Calculations on S4 Sn1 Zr1 (P2/m, #10) with DFT-r2SCAN (remark: doubtful: the gap is so narrow that the bands may be inverted) yield an effective mass of electrons of 0.42 m_0.
With HLE16, we obtain for Hf1 O8 Zn6 (Fm-3m, #225) an effective mass of electrons of 0.29 m_0.
With r2SCAN+D3(BJ), we obtain for Al1 Ga1 In1 Sb4 Y1 (Pm, #6) an effective mass of electrons of 0.11 m_0.
Calculations on S1 Si1 Te1 (Ima2, #46) with r2SCAN+D3(BJ) yield an effective mass of electrons of 0.53 m_0.